First-principles data

Formula, Symmetry, Functional, Result
CeRh2Si2, I4/mmm, r2SCAN, Si 3p PDOS per atom integrated over occupied states 2.7; occupied Si 3p band centre relative to EF -3.78 eV
Ca2VO4, P21/c, HSE06, largest magnitude of the magnetisation integrated over one V-centred atomic sphere 0.69 μ_B
BaSrCdAsP, Cmc2_1, r²SCAN+rVV10, nearest-neighbour Cd–As distance 2.71 Å; nearest-neighbour Cd–P distance 2.75 Å; nearest-neighbour Sr–As distance 3.05 Å; nearest-neighbour Ba–As distance 3.25 Å
PtAu3In2, C2/m, r2SCAN, nearest-neighbour Pt–In distance 2.72 Å; minimum Au–Au interatomic distance 2.83 Å